First-principles data

Task: estimate the r2SCAN result for the (211) surface of Y4Ge3 (I-43d) (ending in Y over Ge).
Answer: E_vac − E_F 2.8 eV

Q: What does r²SCAN+rVV10 give for the (001) surface plane of monoclinic Y5BiTe5 (C2/m) (top layer Te, then YTe)?
A: The E_vac − E_F is 4.7 eV.

Task: estimate the r2SCAN result for the (100) surface plane of cubic ordered Hf0.25Ti0.75N (Pm-3m) (top layer Ti2N2, then HfTiN2).
Answer: E_vac − E_F 2.8 eV

Q: What does r2SCAN give for the (011) surface plane of orthorhombic RbCuPdF5 (Imma) (top layer a half layer of Cu, then RbF2)?
A: The E_vac − E_F is 5.0 eV.